Calculated properties

At the LAK on r2SCAN geometries level, a Ga atom (bonded to 4 O; 2.92 Å from the defect) at interstitial H (charge +1; as a hydroxyl; nearest metals Zn at 2.4 Å, In at 2.6 Å, In at 2.7 Å, Ga at 2.9 Å and In at 3.4 Å) in amorphous InGaZnO4 with a low mass density of 5.53 g cm⁻³ (remark: such values missed their lab check; a learned potential made the glass; includes a lasting rearrangement of the glass) shows a quadrupole interaction constant C_Q of the ⁷¹Ga nucleus of -12.3 MHz.